First-principles data

TiN (100), bare, reaction CH3O3S* → CH3O2S* + O* at a full inhibitor layer of methanesulfonic acid (bound by MeSO3H → CH3SO3* + ½ H2; 5.6 per nm²), 1.78 nm² cell; transition-state theory on r2SCAN+rVV10 (remark: this method missed its lab check on layers' densities and losses; the products may lie far above their lowest places; with estimated vibrations); base-10 logarithm of the reverse rate coefficient in s⁻¹ at 250 °C 10.0
W(110) + (2×1)-O(3-fold hollow) at θ = 1/2, reaction MoCl5 → MoCl4* + Cl* at a full inhibitor layer of (dimethylamino)trimethylsilane (bound by SiMe3(NMe2) → SiC3H9* + C2H6N*; 1.2 per nm²), 1.70 nm² cell, gas at 10 Pa; transition-state theory on optB88-vdW//r2SCAN+rVV10 (remark: not checked against measurements; its electronic state is in doubt; with estimated vibrations); base-10 logarithm of the reverse rate coefficient in s⁻¹ at 400 °C 4.7